Calculated properties

Q: What does MACE-MPA-0+D3(BJ) (machine-learned potential) give for zinc-blende ZnTe (under +2.4% shear between [110] and [001])?
A: The E_strained − E_unstrained is 1.498 meV atom⁻¹ and the shearing stress is 0.700 GPa.

Q: What does DFT (PBEsol) give for rhombohedral FeMn3Ni3 in R3m?
A: The E_f is 0.0 eV/atom.

Task: estimate the r2SCAN+SOC result for hexagonal CsScS2 in P63/mmc (at a pressure of 2 GPa).
Answer: m_e* 0.55 m₀

Q: What does PBEsol+DMFT give for Co3PdNi4 in Pmm2?
A: The highest long-lived on-site d-electron moment in the paramagnetic (PM) phase is 1.277 μ_B, the largest instantaneous d-shell magnetic moment is 1.756 μ_B and the mass enhancement factor is 2.714.

Q: What does DFT-LDA give for trigonal NaAlSe2 in P-3m1 (remark: without LO-TO splitting)?
A: The highest optical phonon frequency at Γ is 387 cm⁻¹.

Q: What does r2SCAN+D3(BJ) give for rhombohedral BiSbSeTe2 in R3m?
A: The mean atomic volume is 32 Å³ per atom.

Task: estimate the DFT (PBEsol) result for MnCo3Ga2 in P-3m1 (+2.4% uniaxial strain along [1-100], other dimensions held).
Answer: D(E) averaged from about 0.4 eV below to about 0.4 eV above E_F 0.681 states/eV per atom, largest local magnetic moment (spin contribution) 2.851 μ_B, E_strained − E_unstrained 6.819 meV atom⁻¹ and σ (uniaxial, tension positive) 7.811 GPa

Q: What does HSE06+D3(BJ) give for triclinic C11H17NO3 in P1 (uniaxial strain ∥ [001]: -1.5%) (remark: doubtful)?
A: The m_e* is 4.20 m₀.

Task: estimate the DFT (PBEsol) result for tetragonal Ti2FePt in P4/mmm.
Answer: ρ 10.46 g/cm^3, ⟨d_NN⟩ 2.574 Å, a 2.840 Å, c lattice constant 6.823 Å and average Pt-site bond length (14 nearest neighbors) 2.881 Å

Q: What does SevenNet-l3i5 (machine-learned potential) give for tetragonal Rb2HgSnSe4 in I-42m (with the lattice vectors of K2HgSnSe4)?
A: The elastic modulus C44 is 5.75 GPa, the Poisson's ratio (Voigt–Reuss–Hill average) is 0.327, the longitudinal sound velocity v_l (polycrystalline) is 2.473 km s⁻¹, the v_t (polycrystal) is 1.253 km s⁻¹ and the Debye characteristic temperature from elastic data is 134.0 K.

Q: What does SevenNet-0 (machine-learned potential) give for orthorhombic Ir3Co4 in Immm?
A: The modulus of rigidity (Hill average) is 64.81 GPa, the aggregate Young's modulus Y (VRH) is 179.7 GPa, the Poisson's ratio (Voigt–Reuss–Hill average) is 0.387, the longitudinal sound velocity v_l (polycrystalline) is 4.756 km s⁻¹, the v_t (polycrystal) is 2.045 km s⁻¹ and the Debye characteristic temperature from elastic data is 296.9 K.

Task: estimate the DFT-LDA result for monoclinic C24H20O4 in P21/c (at a pressure of 4 GPa).
Answer: theoretical E_g (direct) 0.189 eV

Q: What does HSE06 hybrid DFT give for monoclinic PbHgTe2 in C2/m (C2/m-type ordering)?
A: The theoretical bandgap is 0.0 eV.

Task: estimate the EAM (force field) result for tetragonal MgZrAu in P4/nmm.
Answer: modulus of rigidity (Hill average) 16.93 GPa, aggregate Young's modulus Y (VRH) 47.10 GPa, elastic modulus C11 77.43 GPa, elastic modulus C12 75.39 GPa, elastic modulus C13 68.26 GPa and elastic modulus C33 72.76 GPa

Q: What does DFT (PBEsol) give for triclinic InAl2B2As5 in P1 (ordering with Cm symmetry, 37% of pairs unlike)?
A: The mean atomic volume is 20 Å³ per atom.

Task: estimate the MACE-MPA-0 (machine-learned potential) result for Ni2Si3Ge in Pn-3m.
Answer: mean atomic volume 14 Å³ per atom